Formula  Symmetry  System  Functional  Remark  Result
cubic perovskite BaNbO₃  Pm3̄m  -  AM05  -  DOS within ~0.2 eV of E_F 0.242 states/eV per atom; Voigt–Reuss–Hill shear modulus 101.9 GPa; VRH Young's modulus 257.5 GPa; elastic constant C11 354.5 GPa; elastic constant C12 95.71 GPa; elastic constant C44 86.76 GPa
MnFe7  Cmmm  -0.5% biaxial strain in the (010) plane  WC  -  DOS within ~0.2 eV of E_F 0.961 states/eV per atom; spin polarisation near the Fermi level 46.99 %; max. atomic spin moment m_s 2.193 μ_B
L10 AuCu  P4/mmm  +0.5% biaxial strain in the (001) plane  r²SCAN  -  DOS within ~0.2 eV of E_F 0.284 states/eV per atom; average in-plane stress (tensile positive) 0.665 GPa
FePtPd₂  Fm3̄m  at 8 GPa  WC  -  DOS within ~0.2 eV of E_F 0.815 states/eV per atom; ⟨v_F⟩ 3.088 10⁵ m/s; spin polarisation near the Fermi level -16.63 %; max. atomic spin moment m_s 3.085 μ_B
PtRu₂CoSi₄  Pm  -  MS2  -  DOS within ~0.2 eV of E_F 0.200 states/eV per atom; spin polarisation near the Fermi level 11.20 %; max. atomic spin moment m_s 0.468 μ_B
Mg₂SnCdS₄  P4/mmm  -  r²SCAN  -  DOS within ~0.2 eV of E_F 0.059 states/eV per atom
Cu₂AgSn  Fm3̄m  -  AM05  -  DOS within ~0.2 eV of E_F 0.220 states/eV per atom; ⟨v_F⟩ 12.05 10⁵ m/s
NbZrTi₂Si₄  Pmmm  -  DFT-LDA  -  DOS within ~0.2 eV of E_F 0.548 states/eV per atom
Li₂InPb  Fm3̄m  +2% biaxial strain in the (001) plane  GGA-PBEsol  doubtful: the k-mesh, or the interpolation on it, may be too coarse  DOS within ~0.2 eV of E_F 0.356 states/eV per atom; ⟨v_F⟩ 10.81 10⁵ m/s
K₂TaBiO₆  P4/mmm  -  revTPSS  -  DOS within ~0.2 eV of E_F 0.246 states/eV per atom
MoReTe₄  P6̄m2  -  GGA-PBE  -  DOS within ~0.2 eV of E_F 0.654 states/eV per atom
Mo2Ru3  P-3m1  -  GGA-PBE  -  DOS within ~0.2 eV of E_F 0.987 states/eV per atom